First-principles data

* ScFePt2 (P4/mmm, #123): r2SCAN+SOC μ_orb of Fe (spins ∥ c) 0.061 μB, orbital moment of Fe for a-axis magnetisation 0.048 μB
* Cr2Rh3 (I4/mmm, #139): r2SCAN+SOC Cr orbital moment for magnetization along [1 −1 0] 0.011 μB, μ_orb of Cr (spins ∥ c) -0.003 μB
* AgBiSeS (P63mc, #186): r2SCAN+SOC (remark: The undoped crystal's own electrons and holes change the coefficient by 10 μV/K or more up to 10¹⁹ per cm³ at 600 K and up to 10²⁰ at 900 K, and the second set's often at heavier doping and lower temperature too. Those values, of which some even have their sign reversed, hang on the gap, and on giving electrons and holes the same relaxation time. r2SCAN usually makes a gap too narrow. HSE06 gives these bands a gap of 0.85 eV) σ/τ at zero doping and T = 300 K 5.5e-05 ×10¹⁸ per Ω m s
* α-TeO2 (P41212, #92), Cu_i: r2SCAN with HSE06 band edges emission peak energy for radiative hole capture in charge state -1 2.06 eV
* ordered Zr0.75Ti0.25O2 (I-42m, #121), Ti_Zr, 4d position, fractional coordinates 0, 0.5, 0.25, optimal growth conditions for forming this defect: r2SCAN with HSE06 band edges (remark: further charges may be stable) formation energy at the VBM for charge state 0 0.17 eV
* Mg3IrPt2 (Cmmm, #65), iridium-193 Mössbauer spectra: r2SCAN Ir quadrupole splitting 0.23 mm/s
* Sc6FeIr5 (Immm, #71): r2SCAN heat of formation -0.9 eV atom⁻¹
* TaNi14Si (P4/mmm, #123): r2SCAN N(E_F) 0.81 per eV per atom, Sommerfeld constant without mass enhancement 30.7 mJ/(mol K²)
* Ba3Ca2Si2N6 (C2/c): r2SCAN+SOC intrinsic thermopower along the most conductive direction at 900 K -674 μV/K, thermopower S at 900 K (undoped, direction of second-highest electrical conductivity) -777 μV/K, intrinsic Seebeck coefficient along the least conductive principal axis at 900 K -900 μV/K
* CaY3Ti4O12 (P1): r2SCAN+U shifted to the HSE06 gap computed onset–gap separation (E_onset − E_gap) 0.14 eV
* Li3TmBi2Se6 (C2/m, #12): HSE06 (remark: 4f levels left out) computed band gap with SOC 1.55 eV, computed direct gap E_g,dir with spin-orbit coupling included 1.94 eV
* Cu2FeSn3S8 (R-3m): r2SCAN avg. Bader charge (Cu) 0.60 e, avg. Bader charge (Fe) 1.18 e, avg. Bader charge (Sn) 1.64 e, avg. Bader charge (S) -0.91 e
* Co4Ir (Imma, #74): r2SCAN main component V_zz of the EFG tensor at Ir 5.01 ×10²¹ V/m², quadrupole asymmetry parameter for iridium 0.02, absolute value of the nuclear quadrupole coupling constant of iridium 98.8 MHz, highest Ir NQR frequency 49.4 MHz
* ZrTiO4 (P2/c), Nb on Ti's site, in the growth that favours it most: r2SCAN with HSE06 band edges (remark: further charges may be stable) formation energy at the VBM for charge state +1 -3.37 eV, formation energy at the VBM for charge state 0 0.71 eV
* MnCoGa2 (P4/mmm, #123): r2SCAN+SOC magnetocrystalline anisotropy K -0.63 MJ/m³, E_MCA -0.10 meV per magnetic atom
* KTlO2 (R-3m), interstitial K, in the growth that favours it most: r2SCAN with HSE06 band edges defect formation energy at mid-gap 2.04 eV